Calculated properties

[r²SCAN+rVV10] amorphous Ta₂O₅ surface with OH at an areal density of 4.7 nm⁻², C atom (in CH3AlCl; bonded to 3 H and Al) of the adsorbed product of the step O-H* + AlMe2Cl → O-AlMeCl* + CH4, adsorption density 0.79 nm⁻² (remark: one small patch, and a learned potential made the glass; the surface is metastable, as it has a lower form; the product may have lower forms): shortest bond length C-H = 1.09 Å, longest bond length C-H = 1.10 Å, bond length C-Al = 1.96 Å, height above the adsorbate-free surface's top heavy atom = 1.7 Å
[rev-vdW-DF2] WSe₂, 6 layers, stacked AbA BcB CaC BcB AbA BcB, site order: bottom to top, uppercase = anion (remark: not checked against measurements): mean electrostatic potential at layer 2's atoms minus layer 1's (from the bottom) = -42.8 mV, mean electrostatic potential at layer 3's atoms minus layer 2's (from the bottom) = -51.6 mV, mean electrostatic potential at layer 4's atoms minus layer 3's (from the bottom) = 51.6 mV, mean electrostatic potential at layer 5's atoms minus layer 4's (from the bottom) = 52.2 mV, mean electrostatic potential at layer 6's atoms minus layer 5's (from the bottom) = -61.0 mV
[r²SCAN on r²SCAN+rVV10 geometries] clean β-Si₃N₄(0001) surface, Mg atom (bonded to C, and to 3 N of the surface) of adsorbed MgCp2 (with a ligand detached from its metal), adsorption density 0.67 nm⁻² (remark: the surface is metastable, as it has a lower form; partly dissociated, with a bond stretched by over 18%; at best metastable, as a reacted form is lower): Bader charge of Mg (ground state) = 1.69 e, Bader charge of Mg (with the core hole, counting its charge) = 1.99 e, adsorbate's gain of Bader electrons with the core hole (which overstates the charge transfer) = 0.36
[RPBE] V_O near the GeO₂/Ge(001) interface, 0.6 Å into the amorphous GeO2 from interface 1, total charge 0, reaction: among the atoms of Ge-Ge + NH3, a step that breaks N-H and forms Ge-H (remark: one path at one site in one model; a more direct path may be much lower; an end point may not be fully relaxed; not checked against measurements): energy of the transition state relative to the neutral site alone and NH3 in the gas = 0.68 eV